Crystal  Symmetry  System  Theory  Remark  Isotropic hyperfine parameter a for ²⁷Al [MHz]  b(²⁷Al) = (A_∥ − A_iso)/2 [MHz]
wurtzite AlN  No. 186  N monovacancy neighboring Ca on the Al site (V_N–Ca_Al), charge -1, spin 1/2, about C1 symmetry, nucleus: Al with 3 N at 1.88 to 1.92 Å, with the most spin  HSE06  the isotropic part lacks core polarization  378  26.6
corundum (Al2O3)  -  Hg on the Al site (Hg_Al), charge +1, spin 1, about C3 symmetry, nucleus: Al with 6 O at 1.83 to 2.03 Å, 2.82 Å from the atom with the most spin  r2SCAN on HSE06 geometries  the isotropic part lacks core polarization  -5.54  0.24